Simulation summary

Formula & Symmetry & System & Functional & Remark & Result & lab value \\
\hline
AlPtCr & P6$_{3}$/mmc & - & MACE-MPA-0 (machine-learned potential) & not the ground state & V/N 15.0 Å³/atom & - \\
MoTaS$_{2}$Se$_{2}$ & - & two-dimensional crystal, +4% uniaxial strain along the shortest lattice vector, other dimensions fixed & DFT-HSE06 & - & calculated band gap E$_{g}$ 0.00 eV & - \\
Ni$_{5}$Fe$_{2}$Cr & I4/mmm & - & rev-vdW-DF2 & doubtful: it includes the strain energy of another functional's geometry & E$_{f}$ -0.01 eV atom⁻¹ & - \\
Ta2MoO8 & Cmm2 & +2.4% biaxial strain in the (100) plane & PBE0@PBE & - & calculated lowest direct band-gap energy E$_{dir}$ 3.837 eV & - \\
NbHfCN & R3m & - & PET-OMat-S (machine-learned potential) & - & E$_{f}$ -1.13 eV atom⁻¹ & - \\
MnNiSb2 & P-3m1 & - & AM05 & not the ground state & N(E) within ~0.2 eV of E$_{F}$ 0.798 states/eV per atom; avg. Fermi velocity v$_{F}$ 4.278 10⁵ m/s; spin polarization near E$_{F}$ -39.73 %; highest spin magnetic moment among all atomic sites 3.449 Bohr magnetons & - \\
Pt$_{5}$Mn & Cmmm & - & DFT-PBEsol & - & magnetic moment 0.75 Bohr magnetons per atom & - \\
CoIr$_{9}$Ru$_{2}$ & P4/mmm & +1% (100) biaxial strain, out-of-plane dimension fixed & optPBE-vdW & doubtful & highest spin magnetic moment among all atomic sites 0.682 Bohr magnetons & - \\
PtSn$_{2}$NbTe$_{8}$ & P3m1 & - & r2SCAN+rVV10 & - & N(E) within ~0.4 eV of E$_{F}$ 0.513 states/eV per atom & - \\
SnAlAgSc & Pmmm & - & DFT-HSE06 & without LO-TO splitting & highest-frequency Γ mode without LO–TO splitting 263 cm⁻¹ & - \\
AlIr & P2$_{1}$3 & - & DFT-r2SCAN & - & mass density 13.00 g/cm3; average nearest-neighbor distance ⟨d$_{NN}$⟩ 2.493 angstrom; a 4.820 angstrom; mean bond length between the Ir site and its 7 nearest neighbours 2.584 angstrom & AlIr (Pm-3m): density 13.709 g/cm³ (X-ray) \\
Sr2LiAuIn4 & Amm2 & - & vdW-DF3-opt1 & - & N(E) within ~0.2 eV of E$_{F}$ 0.457 states/eV per atom & - \\
Co$_{8}$Nb$_{3}$Sc & R3m & - & DFT-PBEsol & - & V/N 12.3 Å³/atom & - \\
PtCo2PdNi4 & Pmmm & +0.5% uniaxial strain along [100] & DFT-PBEsol & - & magnetic moment 0.89 Bohr magnetons per atom & - \\
zinc blende CdSe & F-43m & - & r2SCAN+D3(BJ) & - & v$_{t}$ (polycrystal) 1.627 km/s; Debye temperature (elastic) 179.0 K & CdSe (P63mc): transverse speed of sound 1.54 km/s (single crystal, 300 K, piezoelectrically active shear mode), Debye temperature 181 K \\
FeZr$_{2}$Hf$_{4}$As$_{2}$ & Amm2 & - & HSE12 & - & calculated band gap E$_{g}$ 0.00 eV & - \\
AlIn$_{2}$Cd$_{3}$ & Cmmm & - & DFT-r2SCAN & - & N(E) within ~0.2 eV of E$_{F}$ 0.385 states/eV per atom & - \\
HfCdMg$_{3}$O$_{6}$ & R3m & - & PET-OMat-S (machine-learned potential) & - & C44 29.49 GPa; Poisson's ratio (Voigt–Reuss–Hill average) 0.337; longitudinal acoustic velocity (polycrystalline average) 5.772 km/s; v$_{t}$ (polycrystal) 2.862 km/s; Debye temperature (elastic) 401.1 K & - \\
Rb$_{2}$TeCl$_{4}$Br$_{2}$ & I4/mmm & - & DFT-HSE06 & - & calculated band gap E$_{g}$ 2.97 eV & - \\
CaB$_{4}$O$_{7}$ & Cmcm & - & DFT-PBEsol & - & compression modulus 192 GPa & - \\
Al$_{3}$Pt$_{7}$ & C2/m & - & MS-B86bl & doubtful: it includes the strain energy of another functional's geometry & E$_{f}$ -0.83 eV atom⁻¹ & - \\
In$_{2}$K$_{3}$Br$_{5}$ & I4/mmm & - & evGW@r2SCAN & - & calculated band gap E$_{g}$ 3.60 eV & - \\
CdS & R3m & -3% uniaxial strain along [1-100] & Stillinger-Weber (force field) & - & elastic strain energy 7.567 meV per atom; axial stress under uniaxial loading (tensile positive) -3.237 GPa & - \\
SnFe$_{3}$Se$_{2}$ & P6$_{3}$/mmc & - & DFT-HSE06 & - & magnetic moment 1.44 Bohr magnetons per atom & - \\